Computed values

crystal  symmetry  functional  remark  harmonic average of the effective mass of holes over crystal directions [m_0]
Li4GeS2O2  Cmcm  LDA  doubtful  0.952